Computed values

BeCdSeTe [Cc] by SevenNet-0 (machine-learned potential) → energy of mixing from Be2SeTe and Cd2SeTe in the I-42d structure 33.33 meV/atom